DFT results

formula; space group; theory; result
Pt6ZnBi; P4/mmm; r2SCAN; "unscreened plasma energy of free electrons 2.87 eV; least unscreened plasma energy over polarisations 2.78 eV; lowest plasmon 20.53 eV; sunlight absorbed by an opaque piece 38 %; daylight through a 10 nm film 11 %; width of hyperbolic range 0.00 eV"
Ca2AgSn2; P4/mbm, tetragonal; r2SCAN; "unscreened plasma energy of free electrons 3.63 eV; least unscreened plasma energy over polarisations 1.74 eV; lowest plasmon 11.67 eV; plasmonic quality −ε1/ε2 at 633 nm 0.07; sunlight absorbed by an opaque piece 48 %; daylight through a 10 nm film 32 %"
Sc8As3Te4S; R-3m, rhombohedral; r2SCAN; "unscreened plasma energy of free electrons 3.06 eV; least unscreened plasma energy over polarisations 2.09 eV; lowest plasmon 17.19 eV; sunlight absorbed by an opaque piece 60 %; daylight through a 10 nm film 48 %; width of hyperbolic range 0.43 eV"
V2RuGa; F-43m; r2SCAN; "unscreened plasma energy of free electrons 2.65 eV; lowest plasmon 15.96 eV; sunlight absorbed by an opaque piece 43 %; daylight through a 10 nm film 10 %; mean interband ε2 from 800 to 2500 nm 14"
Cu3WTe4; P-43m, cubic; r2SCAN+rVV10; "unscreened plasma energy of free electrons 1.77 eV; lowest plasmon 16.35 eV; sunlight absorbed by an opaque piece 64 %; daylight through a 10 nm film 28 %; mean interband ε2 from 800 to 2500 nm 3.3"
Y8NSe3S4; R-3m, rhombohedral; r2SCAN; "unscreened plasma energy of free electrons 3.12 eV; least unscreened plasma energy over polarisations 3.04 eV; lowest plasmon 17.34 eV; plasmonic quality −ε1/ε2 at 633 nm 0.72; sunlight absorbed by an opaque piece 44 %; daylight through a 10 nm film 62 %"
TaPd2Pt; I4/mmm; r2SCAN; "unscreened plasma energy of free electrons 4.58 eV; least unscreened plasma energy over polarisations 4.13 eV; lowest plasmon 22.35 eV; sunlight absorbed by an opaque piece 47 %; daylight through a 10 nm film 15 %; width of hyperbolic range 0.00 eV"
YSn3; I4/mmm; r2SCAN; "unscreened plasma energy of free electrons 6.42 eV; least unscreened plasma energy over polarisations 5.41 eV; lowest plasmon 13.97 eV; plasmonic quality −ε1/ε2 at 633 nm 0.74; sunlight absorbed by an opaque piece 24 %; daylight through a 10 nm film 17 %"
ScRh4Sn2; R-3m; r2SCAN; "unscreened plasma energy of free electrons 3.42 eV; least unscreened plasma energy over polarisations 2.89 eV; lowest plasmon 14.02 eV; plasmonic quality −ε1/ε2 at 633 nm 0.05; sunlight absorbed by an opaque piece 46 %; daylight through a 10 nm film 30 %"
Sc3InN2; P63/mmc; r2SCAN; "unscreened plasma energy of free electrons 4.12 eV; least unscreened plasma energy over polarisations 1.19 eV; lowest plasmon 13.13 eV; plasmonic quality −ε1/ε2 at 633 nm 0.06; sunlight absorbed by an opaque piece 49 %; daylight through a 10 nm film 39 %"
Pt2B; P63/mmc, hexagonal; r2SCAN; "unscreened plasma energy of free electrons 5.96 eV; least unscreened plasma energy over polarisations 5.65 eV; plasmonic quality −ε1/ε2 at 633 nm 0.19; sunlight absorbed by an opaque piece 37 %; daylight through a 10 nm film 29 %; mean interband ε2 from 800 to 2500 nm 32"
Sr2MgPd4Bi3; P-4m2, tetragonal; r2SCAN+rVV10; "unscreened plasma energy of free electrons 3.88 eV; least unscreened plasma energy over polarisations 2.94 eV; lowest plasmon 11.19 eV; plasmonic quality −ε1/ε2 at 633 nm 0.47; sunlight absorbed by an opaque piece 44 %; daylight through a 10 nm film 44 %"
MgPt3; I4/mmm, tetragonal; r2SCAN; "unscreened plasma energy of free electrons 4.13 eV; least unscreened plasma energy over polarisations 2.89 eV; lowest plasmon 20.62 eV; plasmonic quality −ε1/ε2 at 633 nm 0.25; sunlight absorbed by an opaque piece 33 %; daylight through a 10 nm film 16 %"
CaRhPtSi2; I-4m2; r2SCAN; "unscreened plasma energy of free electrons 4.17 eV; least unscreened plasma energy over polarisations 4.05 eV; lowest plasmon 17.81 eV; plasmonic quality −ε1/ε2 at 633 nm 0.38; sunlight absorbed by an opaque piece 43 %; daylight through a 10 nm film 37 %"
VCoRuIr; Pmmm, orthorhombic; r2SCAN; "unscreened plasma energy of free electrons 4.74 eV; least unscreened plasma energy over polarisations 4.35 eV; lowest plasmon 12.55 eV; plasmonic quality −ε1/ε2 at 633 nm 0.14; sunlight absorbed by an opaque piece 29 %; daylight through a 10 nm film 8 %"
Y6Zn5Si; Cmmm, orthorhombic; r2SCAN; "unscreened plasma energy of free electrons 2.85 eV; least unscreened plasma energy over polarisations 2.47 eV; lowest plasmon 13.20 eV; sunlight absorbed by an opaque piece 46 %; daylight through a 10 nm film 23 %; width of hyperbolic range 0.00 eV"
BaZnGa; Cmce, orthorhombic; r2SCAN; "unscreened plasma energy of free electrons 3.57 eV; least unscreened plasma energy over polarisations 1.74 eV; lowest plasmon 9.65 eV; plasmonic quality −ε1/ε2 at 633 nm 0.66; sunlight absorbed by an opaque piece 44 %; daylight through a 10 nm film 50 %"
Sc4Pt5Ag; P4/mmm; r2SCAN; "unscreened plasma energy of free electrons 5.38 eV; least unscreened plasma energy over polarisations 3.41 eV; lowest plasmon 11.64 eV; plasmonic quality −ε1/ε2 at 633 nm 0.15; sunlight absorbed by an opaque piece 42 %; daylight through a 10 nm film 37 %"
HfZrCS; P-3m1; r2SCAN; "unscreened plasma energy of free electrons 3.27 eV; least unscreened plasma energy over polarisations 2.43 eV; lowest plasmon 21.00 eV; plasmonic quality −ε1/ε2 at 633 nm 0.13; sunlight absorbed by an opaque piece 46 %; daylight through a 10 nm film 40 %"
Y4PdCu3; Pmm2, orthorhombic; r2SCAN; "unscreened plasma energy of free electrons 3.60 eV; least unscreened plasma energy over polarisations 2.83 eV; lowest plasmon 12.21 eV; plasmonic quality −ε1/ε2 at 633 nm 0.68; sunlight absorbed by an opaque piece 38 %; daylight through a 10 nm film 39 %"
Sr2PdCu3Sb4; P-4m2, tetragonal; r2SCAN; "unscreened plasma energy of free electrons 4.29 eV; least unscreened plasma energy over polarisations 3.09 eV; lowest plasmon 13.42 eV; sunlight absorbed by an opaque piece 43 %; daylight through a 10 nm film 47 %; width of hyperbolic range 0.00 eV"
HfCo2Pd; P4/mmm; r2SCAN; "unscreened plasma energy of free electrons 3.89 eV; lowest plasmon 15.14 eV; sunlight absorbed by an opaque piece 46 %; daylight through a 10 nm film 12 %; width of hyperbolic range 0.00 eV; mean interband ε2 from 800 to 2500 nm 18"
cubic SnP; -; r2SCAN; "unscreened plasma energy of free electrons 8.81 eV; lowest plasmon 1.54 eV; interband onset 1.47 eV; width of clear window above plasmon 0.00 eV; sunlight absorbed by an opaque piece 29 %; daylight through a 10 nm film 9 %"
Pt5AuSi; P4/mmm, tetragonal; r2SCAN; "unscreened plasma energy of free electrons 6.53 eV; least unscreened plasma energy over polarisations 5.53 eV; lowest plasmon 21.08 eV; plasmonic quality −ε1/ε2 at 633 nm 0.49; sunlight absorbed by an opaque piece 31 %; daylight through a 10 nm film 24 %"